Crystal, Symmetry, Functional, Bulk modulus [GPa]
NaClO4·2H2O, P-1, r²SCAN+rVV10, 19
C14H22O8P2S2, P-1, r²SCAN+rVV10, 14
YGaGe2, P4/mmm, DFT-r2SCAN, 78
CuFeCrO4, P4122, r²SCAN+U, 177
ScZr2, P6/mmm, DFT-r2SCAN, 84
Sr5InSi2, I4/mcm, DFT-r2SCAN, 30
La2YScS6, P21/c, DFT-r2SCAN, 74
Ca4Rh, I41/amd, DFT-r2SCAN, 27
LaPtAl, Pnma, DFT-r2SCAN, 98
Sr2Ni3CuSi2, P3m1, DFT-r2SCAN, 83
Sc2Hf3Zr2, C2/m, DFT-r2SCAN, 88
BaAl2Te2Se2, Cccm, r²SCAN+rVV10, 28
CoIr2, Cmcm, DFT-r2SCAN, 299
Ta3FeAl2C, Fd-3m, DFT-r2SCAN, 208
RhPdGa2, C2/m, DFT-r2SCAN, 177
FeRh4Zn2Ga, P4/mmm, DFT-r2SCAN, 208